FeSi-type RuSi (space group P213), interstitial Cl, with the pure elements as reservoirs by rev-vdW-DF2 with HSE06 band edges (remark: an unsure finite-size correction; a lower state may be missing; not checked against measurements) -> ΔH_f (E_F = E_VBM + E_g/2) 6.89 eV, stable charge state q at midgap E_F 1 e
tetragonal germanium(IV) oxide, interstitial Cl atom, chemical potentials referenced to the elemental phases by rev-vdW-DF2 with HSE06 band edges (remark: a lower state may be missing; not checked against measurements) -> ΔH_f (E_F = E_VBM + E_g/2) 7.74 eV, stable charge state q at midgap E_F 1 e
hexagonal boron nitride, Ta substitutional on B, chemical potentials referenced to the elemental phases by HSE06 (remark: a hybrid suits this metal reservoir poorly; not checked against measurements) -> ΔH_f (E_F = E_VBM + E_g/2) 6.02 eV, stable charge state q at midgap E_F 1 e, formation energy (charge +2, Fermi level at VBM) 1.29 eV, formation energy (charge +1, Fermi level at VBM) 3.26 eV, formation energy (charge 0, Fermi level at VBM) 6.37 eV, formation energy (charge -1, Fermi level at VBM) 10.78 eV
ordered PbZr₀.₅Ti₀.₅O₃ (space group R3m, No. 160), W substitutional on Ti, chemical potentials referenced to the elemental phases by rev-vdW-DF2 with HSE06 band edges (remark: not checked against measurements) -> ΔH_f (E_F = E_VBM + E_g/2) 2.11 eV, stable charge state q at midgap E_F 2 e
wurtzite ZnO (space group P63mc), Ag on Zn's site, with the pure elements as reservoirs by HSE06 (remark: not checked against measurements) -> ΔH_f (E_F = E_VBM + E_g/2) 4.59 eV, stable charge state q at midgap E_F -1 e, formation energy (charge +1, Fermi level at VBM) 4.41 eV, formation energy (charge 0, Fermi level at VBM) 4.74 eV, formation energy (charge -1, Fermi level at VBM) 5.86 eV
GeSi3 (space group P-4m2), Al on Ge's site, an ordered alloy, with the pure elements as reservoirs by rev-vdW-DF2 with HSE06 band edges (remark: not checked against measurements) -> ΔH_f (E_F = E_VBM + E_g/2) 0.61 eV, stable charge state q at midgap E_F -1 e
3R-MoS2 (space group R3m), interstitial Fe, with the pure elements as reservoirs by r²SCAN+rVV10 with HSE06 band edges (remark: a lower state may be missing; not checked against measurements) -> ΔH_f (E_F = E_VBM + E_g/2) 1.30 eV, stable charge state q at midgap E_F 1 e
alpha-trisilicon tetranitride (space group P31c, No. 159), C substitutional on Si, 6c site, 4 nitrogen neighbours, average distance 1.74 Å, chemical potentials fixed at the pure-element values by rev-vdW-DF2 with HSE06 band edges (remark: not checked against measurements) -> ΔH_f (E_F = E_VBM + E_g/2) 5.11 eV, stable charge state q at midgap E_F 0.00 e